DFT results

the gas-phase reaction AlF3(NCMe) → AlF3 + MeCN, NCMe: acetonitrile / PBE0-D3(BJ) / Al-N distance to the leaving ligand in the reactant: 1.975 Å / total Wiberg-Mayer bond order to the leaving ligand: 0.42 / relaxed force constant of the bond that breaks: 137 N/m / Bader charge on the leaving ligand in the reactant: 0.04 e / electronic dissociation energy to unrelaxed fragments: 168 kJ/mol